First-principles data

Q: What does revTPSS give for Zn2ScAu (Fm-3m, no. 225)?
A: The N(E) within ~0.2 eV of EF is 0.295 states/eV per atom and the average Fermi velocity is 6.682 10⁵ m/s.

Task: estimate the WC result for CuCo (R-3m, no. 166).
Answer: N(E) within ~0.2 eV of EF 0.963 states/eV per atom, average Fermi velocity 3.491 10⁵ m/s, spin polarisation in the vicinity of the Fermi level -64.73 %, arithmetic mean of the Voigt and Reuss shear moduli 81.93 GPa, Hill Young's modulus EH 216.7 GPa and max. atomic spin moment ms 1.589 Bohr magnetons

Task: estimate the DFT (PBE) result for Hf4ScN5 (I4/m, no. 87) (under uniaxial strain of -3% in the [110] direction, other dimensions fixed).
Answer: N(E) within ~0.2 eV of EF 0.261 states/eV per atom and uniaxial stress (tension positive) -17.13 GPa

Q: What does optB88-vdW give for CoTiSi (P-62m, no. 189) (uniaxial [0001] strain of -1.5%)?
A: The N(E) within ~0.2 eV of EF is 0.805 states/eV per atom.

Task: estimate the GFN1-xTB (tight binding) result for InB4As5 (R3m).
Answer: N(E) within ~0.2 eV of EF 0.207 states/eV per atom

Task: estimate the rSCAN result for SrPd2Ge2 (I4/mmm) (on the lattice of SrNi2Ge2).
Answer: N(E) within ~0.2 eV of EF 0.554 states/eV per atom

Q: What does optB88-vdW give for AuAlTe2 (P3m1) (-3.6% biaxial strain in the (0001) plane)?
A: The N(E) within ~0.2 eV of EF is 0.264 states/eV per atom, the average Fermi velocity is 2.861 10⁵ m/s, the energy difference ΔE with respect to the unstrained lattice is 13.38 meV atom⁻¹ and the mean biaxial stress (tension positive) is -1.736 GPa.

Q: What does r2SCAN+rVV10 give for TaNb5 (P2/m) (on the lattice of TaW5)?
A: The N(E) within ~0.2 eV of EF is 1.203 states/eV per atom.

Q: What does DFT (PBEsol) give for Ag2CeSi2 (I4/mmm, no. 139) (remark: doubtful)?
A: The N(E) within ~0.2 eV of EF is 1.322 states/eV per atom and the spin polarisation in the vicinity of the Fermi level is 71.82 %.

Q: What does DFT (PBE) give for ordered HgS0.5Te0.5 (R-3m, no. 166)?
A: The N(E) within ~0.2 eV of EF is 0.522 states/eV per atom and the average Fermi velocity is 5.897 10⁵ m/s.

Task: estimate the rVV10 result for WNbS2Se2 (P-6m2, no. 187).
Answer: N(E) within ~0.2 eV of EF 0.484 states/eV per atom

Task: estimate the DFT (PBEsol) result for ZnPdTi2 (P4/mmm, no. 123).
Answer: N(E) within ~0.2 eV of EF 1.043 states/eV per atom and average Fermi velocity 2.727 10⁵ m/s

Task: estimate the DFT (PBE) result for NbP (P-6m2, no. 187).
Answer: N(E) within ~0.2 eV of EF 0.263 states/eV per atom, average Fermi velocity 3.077 10⁵ m/s, ħω_p (directional average) 2.146 eV, Drude ħω_p (c-axis component) 2.589 eV, orientationally averaged ρλ figure of merit 43.05 10⁻¹⁶ Ω m² and in-plane ρ0 × λ (⊥ c) 50.92 10⁻¹⁶ Ω m²

Task: estimate the LDA+U result for V2O5 (I4/mmm, no. 139) (in the Ta2O5 lattice).
Answer: N(E) within ~0.2 eV of EF 0.401 states/eV per atom

Q: What does WC give for TaVN2 (P-6m2) (remark: doubtful)?
A: The N(E) within ~0.2 eV of EF is 0.093 states/eV per atom.

Task: estimate the PW91 result for MoHg2O4 (I4/mmm, no. 139).
Answer: N(E) within ~0.2 eV of EF 0.410 states/eV per atom

Task: estimate the DFT-LDA result for NbSiC2 (P3m1).
Answer: N(E) within ~0.2 eV of EF 0.602 states/eV per atom and average Fermi velocity 2.982 10⁵ m/s

Q: What does DFT-LDA give for rock-salt ZrN (Fm-3m, no. 225) (biaxially strained by +1.5% in the (110) plane)?
A: The N(E) within ~0.2 eV of EF is 0.333 states/eV per atom and the average Fermi velocity is 10.01 10⁵ m/s.

Q: What does DFT (PBE) give for TiPtRu3Si5 (P4mm, no. 99) (in the Ru3PtNiSi5 lattice)?
A: The N(E) within ~0.2 eV of EF is 0.313 states/eV per atom.

Task: estimate the r2SCAN meta-GGA result for ordered W0.25Mo0.75N (C2/m, no. 12) (uniaxial [010] strain of +1.5%).
Answer: N(E) within ~0.2 eV of EF 0.416 states/eV per atom, energy difference ΔE with respect to the unstrained lattice 3.440 meV atom⁻¹ and uniaxial stress (tension positive) 7.515 GPa

Q: What does WC give for ordered W0.5Mo0.5Si2 (Cmmm, no. 65) (remark: doubtful)?
A: The N(E) within ~0.2 eV of EF is 0.088 states/eV per atom.

Task: estimate the DFT (PBE) result for B2 CuY (remark: doubtful).
Answer: N(E) within ~0.2 eV of EF 0.581 states/eV per atom and average Fermi velocity 5.873 10⁵ m/s

Q: What does DFT-LDA give for VTiI6 (P-31m, no. 162)?
A: The N(E) within ~0.2 eV of EF is 0.747 states/eV per atom, the spin polarisation in the vicinity of the Fermi level is 65.87 % and the max. atomic spin moment ms is 1.977 Bohr magnetons.

Task: estimate the DFT (PBEsol) result for RuFe (P4/mmm, no. 123) (uniaxial [100] strain of -0.5%) (remark: doubtful).
Answer: N(E) within ~0.2 eV of EF 1.349 states/eV per atom, average Fermi velocity 4.436 10⁵ m/s, energy difference ΔE with respect to the unstrained lattice 0.517 meV atom⁻¹ and uniaxial stress (tension positive) -2.589 GPa